Calculated properties

lithium actinium cadmium oxide (LiAcCd2O4) (space group Cmcm) / r2SCAN shifted to the HSE06 gap / refractive index at long wavelengths: 2.08 / electronic permittivity: 4.34 / refractive index at 589 nm: 2.15 / birefringence at long wavelengths: 0.056 / birefringence at 589 nm: 0.069 / Abbe number: 21
cesium neodymium niobium oxide (CsNdNb2O7) (space group Pmc21) / DFT-r2SCAN (remark: 4f levels left out) / energy above hull: 13 meV/atom / density: 5.66 g/cm³